Calculated properties

crystal, space group, theory, remark, electron effective mass [electron masses]
C8H7BrO2, #2, GAM, doubtful, 6.68